Simulation summary

## cubic TiNH in F-43m
B1WC results
remark: doubtful
frequency of the lowest Γ-point optical mode (negative values denote imaginary frequencies): 21.77 cm⁻¹

## tetragonal CoKO2 in P4/nmm, (001) plane strained biaxially by -2%
B3LYP results
remark: not the ground state
frequency of the lowest Γ-point optical mode (negative values denote imaginary frequencies): 104.8 cm⁻¹

## tetragonal Mg2BaSb2 in I4/mmm
PET-OMAD-S (machine-learned potential) results
frequency of the lowest Γ-point optical mode (negative values denote imaginary frequencies): 57.97 cm⁻¹

## LaPdCuGa in R3m
MACE-MPA-0 (machine-learned potential) results
frequency of the lowest Γ-point optical mode (negative values denote imaginary frequencies): 63.11 cm⁻¹

## NbZr3Ti2N6 in P-3m1
PBEsol results
frequency of the lowest Γ-point optical mode (negative values denote imaginary frequencies): 102.0 cm⁻¹

## Lu6Al2O in Fm-3m
r²SCAN results
remark: doubtful
frequency of the lowest Γ-point optical mode (negative values denote imaginary frequencies): 39.75 cm⁻¹

## LaSeCl in Pnma
PBEsol results
frequency of the lowest Γ-point optical mode (negative values denote imaginary frequencies): 64.44 cm⁻¹
average lattice thermal conductivity at 300 K: 2.494 W/mK
Tr(κL)/3 at 300 K with zero isotopic mass variance: 2.517 W/mK

## wurtzite AlP in P63mc
PBEsol results
frequency of the lowest Γ-point optical mode (negative values denote imaginary frequencies): 99.09 cm⁻¹
average lattice thermal conductivity at 300 K: 75.70 W/mK
lattice thermal conductivity perpendicular to the c axis at 300 K: 76.25 W/mK
lattice thermal conductivity in the c direction at 300 K: 74.59 W/mK
Tr(κL)/3 at 300 K with zero isotopic mass variance: 75.70 W/mK
lab value: AlP (F-43m): thermal conductivity 0.9 W/(cm K) (300 K); AlP (zincblende, F-43m): thermal conductivity 90 W/(m K) (298 K)

## tetragonal HgNa2SiS4 in I-42m
PET-OMat-S (machine-learned potential) results
frequency of the lowest Γ-point optical mode (negative values denote imaginary frequencies): 45.68 cm⁻¹

## LiGaS2 in I-42d
BEEF-vdW results
frequency of the lowest Γ-point optical mode (negative values denote imaginary frequencies): 67.39 cm⁻¹

## 1T-NbTe2 in P-3m1, +2.25% uniaxial strain along [11-20]
rVV10 results
frequency of the lowest Γ-point optical mode (negative values denote imaginary frequencies): 103.0 cm⁻¹

## cubic Fe4RuTa in F-43m
MACE-MPA-0 (machine-learned potential) results
frequency of the lowest Γ-point optical mode (negative values denote imaginary frequencies): 97.78 cm⁻¹

## monoclinic ZrSSe in P2_1/m, +1.5% biaxial strain parallel to (100), zero out-of-plane strain
rVV10 results
frequency of the lowest Γ-point optical mode (negative values denote imaginary frequencies): 58.86 cm⁻¹

## rhombohedral VGa3O7 in R3m
PET-OMat-S (machine-learned potential) results
frequency of the lowest Γ-point optical mode (negative values denote imaginary frequencies): 30.95 cm⁻¹

## ZnAlNO in Pmc21
r²SCAN results
frequency of the lowest Γ-point optical mode (negative values denote imaginary frequencies): 106.1 cm⁻¹
mean electronic dielectric constant ε∞: 4.170
directionally averaged long-wavelength refractive index: 2.042

## tetragonal NbLaBa2O6 in I4/m, +1.6% strain along [100], no Poisson relaxation
r²SCAN results
frequency of the lowest Γ-point optical mode (negative values denote imaginary frequencies): -62.44 cm⁻¹